Calculated properties

Within r2SCAN, Na3AuO (space group Pm-3m, cubic) is found to have a cell volume per atom of 18.6 Å3/atom.

Within PET-OMAD-S+D3(BJ) (machine-learned potential), InGaAlAs3 (space group Cm, monoclinic) is found to have a Hill-averaged shear modulus GH of 30.73 GPa, an isotropic Young's modulus in the Voigt–Reuss–Hill (VRH) scheme of 79.82 GPa, a Voigt-Reuss-Hill Poisson ratio ν_VRH of 0.299, an empirical-model Hv of 4.640 GPa, a vL (polycrystal) of 4.588 km/s and a vt (polycrystal) of 2.458 km/s.

Zr2InC (space group R3m) was studied in PET-OMAD-S (machine-learned potential), where its B0 equals 110 GPa. Measurements on Zr2InC (MAX phase, P63/mmc) find a bulk modulus of 127 GPa.

Within r2SCAN, LaRhAs (space group I4_1md, tetragonal) (-2.25% (001) biaxial strain) is found to have a strain component in the direction normal to (001) of 2.740 %.